DFT results

GGA-PBEsol run on adsorbate-free Ru(0001), band of the Si-F stretch of F bonded to Ru and Si (mixed with the Si-F stretch of F bonded to Si; one mode per cell) at the reacting site before the step F* + SiF3* → SiF4 (earlier: SiF4 dissociates at its bond to F), slab model with a cell area of 1.0 nm² (remark: not checked against measurements) finished: absolute IR intensity A per cell (E-field perpendicular to the surface) = 19 km/mol
r²SCAN+rVV10 run on a-InGaZnO4 (6.9 OH/nm²), band of the C-C stretch of CH3 bonded to C (one mode per cell) at the reacting site after the step O-H* + ZnEt2 → O-ZnEt* + C2H6, slab model with a cell area of 1.2 nm² (remark: not checked against measurements; one small patch, and a learned potential made the glass; noisy force constants; the product may have lower forms) finished: absolute IR intensity A per cell (E-field perpendicular to the surface) = 0.0 km/mol
r²SCAN+rVV10 run on OH-terminated α-cristobalite SiO2(101) with 4.9 single Si-OH groups per nm², band of the Si-O stretch of O bonded to Ge and Si (mixed with the Ge-O stretch of O bonded to Ge and Si; one mode per cell) at the reacting site after the step Ge-O-H* + Hf(NMe2)4 → Ge-O-Hf(NMe2)3* + HNMe2 (earlier: GeCl4 binds at O-H and loses Cl as HCl, then H2O replaces the grafted group's Cl with OH, releasing HCl (three times)), slab model with a cell area of 1.6 nm² (remark: not checked against measurements; the product may have lower forms) finished: absolute IR intensity A per cell (E-field perpendicular to the surface) = 180 km/mol
rev-vdW-DF2 run on otherwise hydrogen-saturated 2×1 silicon (001) surface, band of the Si-Cl stretch of Cl bonded to Si (one mode per cell) at the reacting site after the step BCl3(g) → BCl2* + Cl* (at the two atoms of one dimer (bare Si and bare Si)), slab model with a cell area of 2.4 nm² (remark: not checked against measurements; the product may have lower forms) finished: absolute IR intensity A per cell (E-field perpendicular to the surface) = 16 km/mol
GGA-PBEsol run on bare (-111) surface of monoclinic HfO2, band of the skeletal bend at Si bonded to two C, N and O (mixed with the antisymmetric Hf-O stretch of O bonded to two Hf and Si; the higher in wavenumber of 2 such; one mode per cell) at the reacting site after the step SiMe2(NMe2)2 → SiMe2(NMe2)* + NMe2*, slab model with a cell area of 1.3 nm² (remark: not checked against measurements; the product may have lower forms; less sure, as it couples to atoms that were held; rough, from few k-points) finished: IR intensity per cell summed over both in-plane directions = 250 km/mol
GGA-PBEsol run on (0001)-oriented β-Si3N4 with 6.0 NH2 and 6.0 NH surface species per nm², band of the C-C stretch of CH bonded to two C and Hf (mixed with the bend of CH bonded to two C and Hf; C-C stretch of CH3 bonded to C; the highest in wavenumber of 3 such; one mode per cell) at the reacting site after the step N-H* + Hf(MeCp)2Me(OMe) → N-Hf(MeCp)2(OMe)* + CH4, slab model with a cell area of 1.5 nm² (remark: not checked against measurements; the product may have lower forms) finished: absolute IR intensity A per cell (E-field perpendicular to the surface) = 3.5 km/mol
GGA-PBEsol run on hydroxylated MgO(111), with 13.1 bridging OH per nm², band of the antisymmetric deformation of CH3 bonded to N (12 modes per cell) at the reacting site after the step O-H* + Hf(NMe2)4 → O-Hf(NMe2)3* + HNMe2, slab model with a cell area of 0.9 nm² (remark: not checked against measurements; the product may have lower forms) finished: absolute IR intensity A per cell (E-field perpendicular to the surface) = 14 km/mol
GGA-PBEsol run on bare hexagonal La2O3(0001), band of the La-O stretch of O bonded to La and Mo (mixed with the Mo-O stretch of O bonded to three La and Mo; the higher in wavenumber of 2 such; one mode per cell) at the reacting site after the step MoO2Cl2 → MoO2Cl* + Cl*, slab model with a cell area of 1.2 nm² (remark: not checked against measurements; the product may have lower forms; rough, from few k-points) finished: IR intensity per cell summed over both in-plane directions = 7.1 km/mol
GGA-PBEsol run on AlN(10-10), with one NH2 on each top Al and one H on each top N, band of the bend of NH bonded to three Al (the 3rd highest in wavenumber of 3 such; 2 modes per cell) at the reacting site after the step N-H* + N-Hf(NH2)3* → (N)2Hf(NH2)2* + NH3 (earlier: HfCl4 binds at N-H and loses Cl as HCl, then NH3 replaces the grafted group's Cl with NH2, releasing HCl (three times)), 0.9 nm² cell (remark: not checked against measurements; the product may have lower forms) finished: absolute IR intensity A per cell (E-field perpendicular to the surface) = 41 km/mol
rev-vdW-DF2 run on Ge(100)-(2×1), with one OH and one H on each dimer, and every OH on the same side of the row, band of the bend of GeH bonded to three Ge (6 modes per cell) at the reacting site before the step O-H* + HfCl4 → O-HfCl3* + HCl, 1.3 nm² cell (remark: not checked against measurements) finished: absolute IR intensity A per cell (E-field perpendicular to the surface) = 2.6 km/mol
r²SCAN+rVV10 run on adsorbate-free Ir(111), band of the Ir-O stretch of O bonded to Ir and Mo (2 modes per cell) at the reacting site before the step MoO2Cl* → MoO2* + Cl* (earlier: MoO2Cl2 dissociates at its bond to Cl), slab model with a cell area of 1.0 nm² (remark: not checked against measurements) finished: absolute IR intensity A per cell (E-field perpendicular to the surface) = 0.6 km/mol
rev-vdW-DF2 run on half a monolayer of O in threefold-hollow sites on Mo(110), 2×1, band of the symmetric C-H stretch of CH3 bonded to N (one mode per cell) at the reacting site after the step SiMe3(NMe2) → SiMe3* + NMe2*, slab model with a cell area of 1.1 nm² (remark: not checked against measurements; the product may have lower forms) finished: absolute IR intensity A per cell (E-field perpendicular to the surface) = 5.6 km/mol
rev-vdW-DF2 run on (NH2 + H)/GaN(10-10) at full coverage (one NH2 atop each surface Ga, one H atop each surface N), band of the bend of NH bonded to three Ga (2 modes per cell) at the reacting site after the step N-H* + SiMe3(NMe2) → N-SiMe3* + HNMe2, slab model with a cell area of 1.0 nm² (remark: not checked against measurements; the product may have lower forms) finished: absolute IR intensity A per cell (E-field perpendicular to the surface) = 2.7 km/mol
GGA-PBEsol run on surface-hydroxylated α-Al2O3(0001) with bridge-bonded OH at an areal density of 15.3 nm⁻², band of the skeletal bend at C bonded to O and Ru (mixed with the skeletal bend at Ru bonded to six C and O; the highest in wavenumber of 3 such; one mode per cell) at the reacting site after the step Ru(dmbd)(CO)3 → Ru(dmbd)(CO)2* + CO (dmbd = 2,3-dimethylbutadiene), slab model with a cell area of 1.4 nm² (remark: not checked against measurements; the product may have lower forms) finished: absolute IR intensity A per cell (E-field perpendicular to the surface) = 10 km/mol